Crystal	Symmetry	Method	ΔEf [eV/atom]
Ga4B6P7O28(PO4)3	P-4	r²SCAN	-2.4
Li2LaCd	Fm-3m	r²SCAN	-0.1